When an O atom (bonded to 1 In, 1 Ga and 1 Zn; 2.79 Å from the defect) at an O vacancy (charge +2; the missing O was bonded to 1 In, 1 Ga and 1 Zn; nearest metals In at 2.3 Å, Zn at 2.4 Å, Ga at 2.7 Å, Zn at 2.9 Å and Zn at 3.5 Å) in low-density amorphous InGaZnO4 (4.75 g/cm³) is calculated with r2SCAN (remark: not checked against measurements; a learned potential made the glass; includes a lasting rearrangement of the glass; without the cell's charged background, about 0.2 eV higher per unit of positive charge; with the core hole its sign may differ), the initial-state O 1s binding-energy shift (relative to its element's mean in the defect-free film) is 0.34 eV and the initial-state O 1s binding-energy shift (relative to the same atom without the defect) is 0.38 eV.